We ran DFT (r2SCAN) on a Be2CuRu(112) slab [No. 123] and found that its work function φ is 4.59 eV.
We ran the study of a defect (r²SCAN, against HSE06's band edges) on a substitutional nitrogen impurity at the oxygen site (N_O) in Sr3BaO4 [No. 221] and found that its E_form (mid-gap Fermi level, growth conditions favoring the defect) is 0.92 eV.
We ran r²SCAN+rVV10 on Cu2InBSe4 [I-4] and found that its V/N is 20.3 Å3/atom.
We ran the study of a defect (r²SCAN, against HSE06's band edges) on a substitutional scandium impurity at the silicon site (Sc_Si) in ZnCu2SiTe2Se2 [No. 5] and found that its E_form (mid-gap Fermi level, growth conditions favoring the defect) is 1.17 eV.
We ran DFT (r2SCAN) on GeSi3 [No. 115] and found that its formation energy per atom is 0.01 eV atom⁻¹.
When an IrVTa2(331) slab [No. 225] is calculated with DFT (r2SCAN), the specific surface energy is 3.02 J/m^2.
When Ca3NCl3 [No. 11] is calculated with DFT (r2SCAN), the magnetization M is 0.00 Bohr magnetons per atom.
We ran DFT (r2SCAN) on a GaWTi2(001) slab [No. 123] (remark: on the Ti side of (001), with the saddle 0.64 eV below the gas) and found that its dissociative adsorption barrier of gas-phase H2O (r2SCAN) is 0.00 eV.